DFT results

Compound; Symmetry; Case; Theory; Energy of disordered spins above the order [meV per spin]; Share of their size that disordered spins keep [%]; Change of pressure as the spins disorder [GPa]
Ni₉LiO₁₀; No. 2; transition: Curie; r2SCAN; 64; 102; 1.2
Fe₄MnSi₃; No. 38; transition: Curie; r2SCAN; 110; 98; 1.3